[rev-vdW-DF2] Al(dmap)I2 adsorbed on Al-terminated θ-CuAl2(001), dmap: 1-dimethylamino-2-propoxide (remark: this method missed its lab check on binding energies; some starts fell apart, so it may be short-lived): ΔG_ads (harmonic approximation, 200 °C, 10 Pa) = -0.70 eV, ΔG_ads (harmonic approximation, 300 °C, 10 Pa) = -0.41 eV, ΔG_ads (harmonic approximation, 400 °C, 10 Pa) = -0.12 eV
[rev-vdW-DF2] AlI3 adsorbed on Al-terminated Al3Ta(110) (remark: this method missed its lab check on binding energies): ΔG_ads (harmonic approximation, 200 °C, 10 Pa) = -1.32 eV, ΔG_ads (harmonic approximation, 300 °C, 10 Pa) = -1.05 eV, ΔG_ads (harmonic approximation, 400 °C, 10 Pa) = -0.79 eV
[optB88-vdW//rev-vdW-DF2] adsorbed SiI3OCH3 on Si-terminated TaSi2(10-12) (remark: the same calculation in rev-vdW-DF2 missed its lab check on binding energies): ΔG_ads (harmonic approximation, 200 °C, 10 Pa) = 0.65 eV, ΔG_ads (harmonic approximation, 300 °C, 10 Pa) = 0.94 eV, ΔG_ads (harmonic approximation, 400 °C, 10 Pa) = 1.22 eV
[optB88-vdW//rev-vdW-DF2] adsorbed Mo(CO)6 on Si-terminated Mo3Si(110) (remark: the same calculation in rev-vdW-DF2 missed its lab check on binding energies): ΔG_ads (harmonic approximation, 200 °C, 10 Pa) = 0.73 eV, ΔG_ads (harmonic approximation, 300 °C, 10 Pa) = 0.98 eV, ΔG_ads (harmonic approximation, 400 °C, 10 Pa) = 1.23 eV
[RPBE//rev-vdW-DF2] AlH2(iPr-amd) adsorbed on Al/Co-terminated CoAl(110), iPr-amd: N,N'-diisopropylacetamidinate (remark: the same calculation in rev-vdW-DF2 missed its lab check on binding energies): ΔG_ads (harmonic approximation, 200 °C, 10 Pa) = -1.11 eV, ΔG_ads (harmonic approximation, 300 °C, 10 Pa) = -0.82 eV, ΔG_ads (harmonic approximation, 400 °C, 10 Pa) = -0.53 eV
[r²SCAN+rVV10//rev-vdW-DF2] AlH3 on the Al/Sc-terminated (111) surface of Al3Sc (remark: the same calculation in rev-vdW-DF2 missed its lab check on binding energies; some starts fell apart, so it may be short-lived): ΔG_ads (harmonic approximation, 200 °C, 10 Pa) = -0.96 eV, ΔG_ads (harmonic approximation, 300 °C, 10 Pa) = -0.72 eV, ΔG_ads (harmonic approximation, 400 °C, 10 Pa) = -0.49 eV
[optB88-vdW//rev-vdW-DF2] H2 on the Co/Si-terminated (100) surface of CoSi (remark: the same calculation in rev-vdW-DF2 missed its lab check on binding energies): ΔG_ads (harmonic approximation, 200 °C, 10 Pa) = 0.42 eV, ΔG_ads (harmonic approximation, 300 °C, 10 Pa) = 0.62 eV, ΔG_ads (harmonic approximation, 400 °C, 10 Pa) = 0.82 eV
[r²SCAN+rVV10//rev-vdW-DF2] cyclo[CH(CH2CH3)CH2CH2CH2CH2CH2] adsorbed on Mo(111) (remark: the same calculation in rev-vdW-DF2 missed its lab check on binding energies): ΔG_ads (harmonic approximation, 200 °C, 10 Pa) = 0.27 eV, ΔG_ads (harmonic approximation, 300 °C, 10 Pa) = 0.52 eV, ΔG_ads (harmonic approximation, 400 °C, 10 Pa) = 0.77 eV
[r²SCAN+rVV10//rev-vdW-DF2] atomic Cl adsorbed on Si-terminated hexagonal MoSi2(10-11) (remark: the same calculation in rev-vdW-DF2 missed its lab check on binding energies): ΔG_ads (harmonic approximation, 200 °C, 10 Pa) = -2.71 eV, ΔG_ads (harmonic approximation, 300 °C, 10 Pa) = -2.50 eV, ΔG_ads (harmonic approximation, 400 °C, 10 Pa) = -2.29 eV
[r²SCAN+rVV10//rev-vdW-DF2] CoCl2 adsorbed on Si-terminated CoSi2(111) (remark: the same calculation in rev-vdW-DF2 missed its lab check on binding energies): ΔG_ads (harmonic approximation, 200 °C, 10 Pa) = -1.63 eV, ΔG_ads (harmonic approximation, 300 °C, 10 Pa) = -1.36 eV, ΔG_ads (harmonic approximation, 400 °C, 10 Pa) = -1.09 eV
[RPBE//rev-vdW-DF2] SiH4 adsorbed on Si-terminated TiSi(210) (axes b < c < a) (remark: the same calculation in rev-vdW-DF2 missed its lab check on binding energies): ΔG_ads (harmonic approximation, 200 °C, 10 Pa) = 0.71 eV, ΔG_ads (harmonic approximation, 300 °C, 10 Pa) = 0.95 eV, ΔG_ads (harmonic approximation, 400 °C, 10 Pa) = 1.19 eV
[rev-vdW-DF2] O3 adsorbed on the Ni (111) facet (remark: this method missed its lab check on binding energies; a stray imaginary mode, so a lower structure may lie near; some starts fell apart, so it may be short-lived): ΔG_ads (harmonic approximation, 200 °C, 10 Pa) = -1.76 eV, ΔG_ads (harmonic approximation, 300 °C, 10 Pa) = -1.52 eV, ΔG_ads (harmonic approximation, 400 °C, 10 Pa) = -1.28 eV